Simulation summary

RPBE-D3//r²SCAN+rVV10 gives pyridine adsorbed on amorphous Ta2O5 with 4.7 OH per nm² (associative (non-dissociative) adsorption at 0.79 nm⁻²) (remark: not checked against measurements; distant slab atoms move, so it may depend on the cell's size; one small patch, and a learned potential made the glass; the surface is metastable, as it has a lower form) an E_ads (negative for stable adsorption) of -1.36 eV.
r²SCAN+rVV10//rev-vdW-DF2 predicts that the dissociation of adsorbed Al(CH3CH(CH2)CH3)2(CH2CHCH2) into adsorbed Al(CH3CH(CH2)CH3)(CH2CHCH2) and adsorbed CH3CH(CH2)CH3 on Al-terminated Ni2Al3(10-11) (remark: the same calculation in rev-vdW-DF2 missed its lab check; the barrier may be too low, as DFT didn't follow the whole path) has a forward activation barrier from the adsorbed reactant of 0.33 eV and a transition-state energy relative to the gas-phase reactant of -2.21 eV.
r²SCAN on HSE06 geometries predicts that a F–P defect pair (F_O–P_Si) in zircon (ZrSiO4) (charge -1, spin 1/2, about C1 symmetry, nucleus: Zr with 7 O at 2.14 to 2.33 Å and 1 F at 2.18 Å, with the most spin) (remark: not checked against measurements; this charge is never the stable one) has a quadrupolar coupling constant of ⁹¹Zr of -25.8 MHz.
RPBE//rev-vdW-DF2 gives atomic Cl adsorbed on Ni/Si-terminated NiSi(111) precovered with 8.6 CO per nm² (cell cross-section 1.16 nm^2) (remark: the same calculation in rev-vdW-DF2 missed its lab check on clean surfaces; the surface itself rearranges; the layer rearranges into a higher form than its reference, and a lower one may exist) an adsorption energy (negative values indicate binding) of -2.89 eV and an E_ads − E_ads(clean surface), positive if weaker of 0.56 eV.
r²SCAN + defect scattering theory predicts that interstitial N next to a vacancy of Si in TiSi2 [Cmcm] (vacancy on the 4c Si site whose nearest neighbor is Si at 2.38 Å) (remark: not checked against measurements) has a direction-averaged residual resistivity per atomic percent in the dilute limit of 41.2 μΩ cm per at.%, a Δρ0,a/c in the dilute limit of 29.6 μΩ cm per at.%, a specific residual resistivity along the b axis (dilute limit) of 65.7 μΩ cm per at.% and a specific residual resistivity along the c axis (dilute limit) of 28.3 μΩ cm per at.%.
PBEsol on r²SCAN geometries predicts that Mn diffusing by the vacancy mechanism in RuSi (ruthenium monosilicide) [#221] (on the Si sublattice, in a pair with one Si vacancy) (remark: the same calculation in r2SCAN missed its lab check; may not be converged with the cell's size) has a Q at fixed vacancy concentration of 3.36 eV.
optB88-vdW on rev-vdW-DF2 geometries gives an ordered monolayer of the phosphonic acid C6H2F5O3P (R-PO(OH)2 → RPO3H* + ½ H2, R = pentafluorophenyl) on bare RuAl(110) surface (packing density 3.19 molecules/nm², 2 per supercell) (remark: not checked against measurements; r2SCAN+rVV10's magnetism here may be an artefact; noisy by about 0.05 eV) a work function of the bare surface of 4.92 eV.
DD-PBE0 on r²SCAN geometries gives rhodium interstitial in amorphous Ta2O5 (q = +3, midgap Fermi level, mean over the most stable site in each supercell) (remark: not checked against measurements; a learned potential made the glass) a solution energy referenced to the isolated Rh atom of -3.95 eV.
r²SCAN with semicore states gives an In atom (bonded to 5 O at 2.09 to 2.22 Å) (the lower in coupling of 2 such) in amorphous In-Ga-O with In:Ga = 3:1 (sample 6, generated by quenching, no defect introduced) (remark: such values missed their lab check, which had only other elements; a learned potential made the glass) an indium-115 quadrupolar coupling C_Q of 166 MHz.
HISS gives a Ti–N defect pair (Ti_Hf–N_i) in m-hafnium(IV) oxide (overall spin moment 0 μB when the defect charge is +3, 1 μB when it is +2, metastable arrangement when it is +2) (remark: it has rearranged away from the named sites) a configuration-coordinate difference ΔQ between the q = +3 and q = +2 equilibrium geometries of 1.89 amu^½ Å and a maximum ionic displacement between the +3 and +2 charge states of 0.13 Å.
DFT-r2SCAN gives H migration by the interstitial mechanism in NbB2 [P6/mmm] (remark: not checked against measurements; the real crystal is probably full of vacancies, unlike this ideal one) a classical (001) in-plane migration barrier (no ZPE) of 0.38 eV and an energy barrier to diffusion parallel to the (001) plane including zero-point vibrational energy of 0.36 eV.
optB88-vdW//rev-vdW-DF2 predicts that MoH2Cp2 adsorbed on Mo(110) precovered with 10.3 CO per nm² (cell cross-section 1.75 nm^2) (remark: the same calculation in rev-vdW-DF2 missed its lab check on clean surfaces; an adsorbate's ring lies on the surface, and has nearly left its metal; an adsorbed state may be short-lived) has an adsorption energy (negative values indicate binding) of -1.79 eV.
r²SCAN with HSE06 band edges gives interstitial O in MgZn3Se4 [P-43m] (an ordered alloy) (remark: a lower state may be missing; such peaks were too low in GaN) a vertical emission energy for radiative electron capture by the +1 state of 2.04 eV.
ωB97M-V//ωB97X-D3(BJ) gives the homogeneous gas-phase protolytic reaction between IrCl3 and H2O2 producing Ir(OOH)Cl2 and HCl (remark: this method missed its lab check on transition metals' reaction enthalpies; a ground state's spin is unsure; strong spin-orbit coupling is left out) a 298 K reaction enthalpy of 5.4 kJ mol⁻¹, a ΔrG(100 °C, 1 bar) of 13.4 kJ mol⁻¹, a ΔrG(200 °C, 1 bar) of 15.2 kJ mol⁻¹, a ΔrG(300 °C, 1 bar) of 16.9 kJ mol⁻¹ and a ΔrG(400 °C, 1 bar) of 18.3 kJ mol⁻¹.
rev-vdW-DF2 gives one phosphorus atom incorporated on the zirconium sublattice of ZrSi2 at 4.3 Å below the silicon-terminated (021) face (c shortest, b longest axis, P relaxes away from the substitutional position) a distance from the phosphorus atom to its nearest zirconium neighbor of 2.78 Å.
RPBE predicts that an ordered alloy with Pb substituting for 1 of 16 Ru atoms in Ru (elemental ruthenium) [#194] (cell formula Ru15Pb, SG P-6m2, charge 0, tensile axis [0001], other σij = 0) has a Cauchy stress at 1% tensile strain of 3.89 GPa, a Cauchy stress at 2.5% tensile strain of 9.25 GPa, a Cauchy stress at 5% tensile strain of 16.9 GPa, a Cauchy stress at 7.5% tensile strain of 22.5 GPa, a Cauchy stress at 8.8% tensile strain of 24.3 GPa and a Cauchy stress at 10% tensile strain of 25.1 GPa.